compound; symmetry; method; remark; result
TaNiAs2; Pnma, #62; r2SCAN; -; "permittivity at 633 nm (ε1) 4.0; permittivity at 633 nm (ε2) 18"
La4Pt5Au2; P2/m, #10; r2SCAN; -; "interband ε2 (3 eV) 12; interband ε2 (5 eV) 9.5"
V3Ir2Ga3; P-62m, #189; r2SCAN; -; "electrons per atom (filled shells, V 3d) 3.9; band centre from the Fermi level (filled shells, V 3d) -1.97 eV; electrons per atom (filled shells, Ir 5d) 7.9; band centre from the Fermi level (filled shells, Ir 5d) -3.56 eV; electrons per atom (filled shells, Ga 4s) 1.1; band centre from the Fermi level (filled shells, Ga 4s) -6.79 eV"
Sr2Y2Si2O; I4/mmm, #139; HSE06; -; computed band gap 0.0 eV
PtCu5Zn4; C2/m; r2SCAN; -; "unscreened plasma energy of free electrons 7.10 eV; least unscreened plasma energy over polarisations 6.76 eV; lowest plasmon 11.88 eV; plasmonic quality −ε1/ε2 at 633 nm 1.6; sunlight absorbed by an opaque piece 23 %; daylight through a 10 nm film 39 %"
Zr4C2ON; P2/m, #10; r2SCAN; metallic, and in good metals electrons carry most of the heat; "bulk over shear modulus 1.50; longitudinal sound speed 7.93 km/s; transverse sound speed 4.71 km/s; mean sound speed 5.22 km/s; Debye temperature 667 K; minimum lattice thermal conductivity 1.8 W/(m K)"
PbBeGeO4; Cm, #8; r2SCAN shifted to the HSE06 gap with spin–orbit coupling; -; "refractive index at long wavelengths 1.94; electronic permittivity 3.76; refractive index at 589 nm 1.99; birefringence at long wavelengths 0.035; birefringence at 589 nm 0.045; Abbe number 27"
TaPt3Zn2; P4/mmm, #123; r2SCAN; -; "interband ε2 (3 eV) 12; interband ε2 (5 eV) 8.2"